[r2SCAN on HSE06 geometries] monoclinic ZnGaInO4 (P2/m), (Li_Zn–Si_Ga) defect complex, Ga and Zn ordered in rows, charge +1, spin 1/2, about C1 symmetry, nucleus: In with 6 O at 2.15 to 2.25 Å, 3.11 Å from the atom with the most spin: NQCC of ¹¹⁵In = 192 MHz, atomic spin population (Voronoi partitioning) = -0.003 electrons